DFT results

NbNi3 intermetallic in Pm-3n, no. 223 by PET-OMAD-S (machine-learned potential) (remark: without LO-TO splitting) => highest optical phonon frequency at Γ 368 cm-1